Computed values

scattering in proportion to the density of states in r²SCAN run on K2CuRhCl6 (R-3), temperature: 600, doping: 20 finished: Seebeck coefficient at 600 K and an electron concentration of 10²⁰ cm⁻³ with a scattering rate proportional to the density of states = -206 μV/K, Seebeck coefficient α at 600 K for 10²⁰ cm⁻³ hole doping with relaxation time τ ∝ 1/DOS = 325 μV/K
r²SCAN+rVV10 run on SrSnF4 (P4/nmm) finished: formation energy = -3.36 eV per atom
r²SCAN run on Ir2Si (Fm-3m) finished: formation energy = -0.54 eV per atom
VASP (LDA) run on Sn PKA in InSb (ε = +1.5%) finished: minimum recoil energy for displacement = 6.52 eV, threshold electron energy for displacement = 278 keV, activation barrier for pair recombination = 0.617 eV, ΔV_rel of the defect pair = -15.7 Å³
r²SCAN+rVV10 run on NaTlMg2Cl6 (P-31m) finished: total magnetic moment per atom = 0.00 μ_B/atom
r²SCAN run on LiMo6S8 (P1) finished: total magnetic moment per atom = 0.00 μ_B/atom
r²SCAN run on YNiIn2 (Cmcm) finished: total magnetic moment per atom = 0.00 μ_B/atom
r²SCAN+rVV10 run on C15 Au2Bi finished: formation energy = 0.01 eV per atom
GGA-PBEsol run on MgZn6Ge4TeO18 (P3) finished: volume = 10.2 Å³/atom
r²SCAN run on Ti2Sn3 (Cmce) finished: formation energy = -0.30 eV per atom
a learned potential, on slabs that it relaxed and DFT didn't run on EuSiF (R-3m) finished: Wulff-averaged surface energy from slabs optimized by a machine learning interatomic potential without DFT relaxation = 0.64 J m-2, fractional contribution of the dominant facet family to the Wulff surface area, using MLFF-relaxed rather than DFT-relaxed slabs = 35 %, equilibrium morphology flatness from MLFF-optimised slabs without DFT re-optimisation = 1.46, equilibrium morphology elongation (slabs optimised with an ML potential, not with DFT) = 1, sphericity of the equilibrium crystal shape from slabs relaxed with a machine-learning potential rather than DFT = 0.90
r²SCAN run on TiCu2P2 (P-3m1) finished: formation energy = -0.60 eV per atom